First-principles data

We ran binary-encounter-Bethe (BEB) theory on G0W0 levels//ωB97X-D3(BJ) on gaseous B(OiPr)2 (name: diisopropoxoboron) (remark: not checked against measurements) and found that its electron energy at which the ionization cross section peaks is 78 eV. We ran binary-encounter-Bethe (BEB) theory on G0W0 levels//ωB97X-D3(BJ) on gaseous BOF (name: fluorooxoboron) (remark: not checked against measurements) and found that its electron energy at which the ionization cross section peaks is 103 eV.